Simulation summary

Within PBEsol, a (10-10)-oriented GaInO6Sc2 surface in P-3m1, #164 (thickness t = 11.7 Å) is found to have an ionization potential (IP) of 5.41 eV.

The (11-20) surface of anti-CdCl2-type Cs2O in R-3m (10.3 Å film) was studied in HSEsol, where its ionization potential (IP) equals 2.78 eV.